DFT results

With LDA, we obtain for tetradymite-type Hf2PTe2 [R-3m] a density of states N(E) averaged over approximately EF ± 0.2 eV of 0.357 states/eV per atom.

Calculations on PdAu2Zn2 [R-3m] with r²SCAN yield a volume of 15.5 Å^3/atom.